formula & space group & case & functional & remark & N(E) within ~0.2 eV of EF [states/eV per atom] \\
\hline
LaW2SiGeC & P4mm & on the lattice of LaCr2SiGeC & WC & - & 0.547 \\
Ba2In5Al3 & P-4m2, no. 115 & -1.5% biaxial strain parallel to (001) & r²SCAN & doubtful & 0.231 \\
FeB-type HfSi & - & - & rSCAN & - & 0.209 \\
Co2Al3 & P-3m1, no. 164 & +2% biaxial strain parallel to (11-20) & HSE06 & - & 0.521 \\